Simulation summary

When Y2Co3Ge (P63/mmc) is calculated with DFT-r2SCAN, the mean Bader charge on yttrium atoms is 1.50 e, the mean Bader charge on cobalt atoms is -0.61 e and the mean Bader charge on germanium atoms is -1.16 e.
We ran r2SCAN+U on monoclinic UFr<sub>3</sub>Br<sub>6</sub> (P2<sub>1</sub>/c) and found that its mean Bader charge on francium atoms is 0.87 e, its mean Bader charge on uranium atoms is 2.03 e and its mean Bader charge on bromine atoms is -0.77 e.